Na₂MgIn₇ (P4̄m2, #115), (001) face by DFT-r2SCAN → E_vac − E_F 4.06 eV
CaZr2CN2 (P-3m1) by DFT-r2SCAN → formation enthalpy -1.49 eV atom⁻¹
MnHfO₃ (P6₃cm, #185) by r²SCAN+U → compression modulus 178 GPa
NaFe2CrOF8 (Pnma), (010) surface by r²SCAN+U → surface energy γ 0.85 J/m2
Y₂PtSe₄ (P2₁/c, #14) by r²SCAN+rVV10 → mean atomic volume 23.7 A^3/atom
Zn₃InSi (Pm, #6) by DFT-r2SCAN → net magnetic moment μ 0.00 μB per atom
AgSbS₂ (R3̄m, #166) by DFT-r2SCAN → compression modulus 71 GPa
LuRhO₃ perovskite by DFT-r2SCAN → mean atomic volume 11.1 A^3/atom
Cu₃SnO₅ (P6₃/mmc, #194) by r²SCAN+rVV10 → calculated density 6.27 g/cm³, decomposition energy ΔE_d (compound minus competing phases) 302 meV/atom, atomization energy per atom 4.23 eV atom⁻¹, DOS at E_F 0.31 per eV per atom
α-Si3N4 (P31c) by DFT-r2SCAN → calculated density 3.19 g/cm³, atomization energy per atom 6.02 eV atom⁻¹; vs measured: density 3.19 g/cm³ (α, powder, X-ray density, X-ray diffraction), cohesive energy 3993.2 kJ/mol (α)
Th₄AuAs₃ (Cmcm, #63), (101) face by r²SCAN+rVV10 → surface energy γ 1.11 J/m2
HfFe₄P₂ (P4₂/mnm, #136) by r²SCAN with spin-orbit coupling in second variation → orbital magnetic moment of the most magnetic atom (r2SCAN) 0.064 μB
FeCoAl₃ (P3m1, #156) by DFT-r2SCAN → max. atomic moment 2.42 μB, magnetization 0.00 T, absolute DOS spin polarization at E_F 0.00 %, energy gain of the FM state over the most stable alternative spin configuration -21 meV per magnetic atom
VS (P63/mmc) by DFT-r2SCAN → max. atomic moment 2.22 μB, magnetization 0.00 T, energy gain of the FM state over the most stable alternative spin configuration -354 meV per magnetic atom
ScPd₂Ge (Fm3̄m, #225) by DFT-r2SCAN → modulus of elasticity in shear 13 GPa, E-modulus 37 GPa
SrCr₄N₄ (I4/m, #87), double counting: fixed, bands: r2scan, kelvin: 600 by r²SCAN+DMFT at 600 K with a fixed double counting → magnetic-ion contribution to the states at the poorer edge of the DMFT gap (0 if there is no gap or a wide band sets it) 0.00 %